We ran DFT-PBEsol on the tantalum niobium platinum silicide TaNb3Pt4Si4 [Pm, monoclinic] and found that its formation energy is -0.85 eV per atom. When a neutral vacant Be site in lithium beryllium arsenide LiBeAs [P63mc, hexagonal] (72-atom cell, chemical potentials of the pure elements) is calculated with PET-OMat-S (machine-learned potential), the formation energy is 0.78 eV. We ran HSEsol+SOC on the La-Ag-Au-Ga compound La2AgAuGa4 [Amm2, orthorhombic] and found that its volume is 20.4 Å³ per atom. When AcCsSSe [R3m, rhombohedral] is calculated with MACE-MPA-0 (machine-learned potential), the shear modulus (Hill average) is 7.89 GPa, the Young's modulus (Hill average) is 21.42 GPa, the elastic constant C11 is 47.50 GPa, the elastic constant C12 is 19.77 GPa, the elastic constant C13 is 10.52 GPa and the elastic constant C33 is 49.79 GPa.